amorphous InGaZnO4, Zn atom (bonded to 3 O and 1 H; to 4 O without the defect; 1.88 Å from the defect) at an O vacancy holding one H (charge +1; as H on metal; the missing O was bonded to 2 In and 2 Zn; nearest metals In at 2.0 Å, Zn at 2.2 Å, Zn at 2.2 Å, In at 2.6 Å and Zn at 3.2 Å) by LAK on r2SCAN geometries (remark: such values missed their lab check; a learned potential made the glass) → quadrupole coupling C_Q of ⁶⁷Zn 32.3 MHz